Formula, System, Functional, Remark, log10 of the ZPE-corrected forward rate constant in s⁻¹ at 125 °C, log10 of the ZPE-corrected forward rate constant in s⁻¹ at 400 °C, Zero-point-corrected log10 of the reverse reaction rate in s⁻¹ at 125 °C, Zero-point-corrected log10 of the reverse reaction rate in s⁻¹ at 400 °C
near-interface Si dangling-bond defect backed by one Si and two O in SiO2 on Si(111), "1.4 Å into the amorphous SiO2 from interface 1, total charge 0, reaction: Si-H + H′2 → Si-H′ + HH′", HSE06 + transition-state theory with a kT/h prefactor, one path at one site in one model; this method missed its lab check, -12.6, -1.9, -12.6, -1.9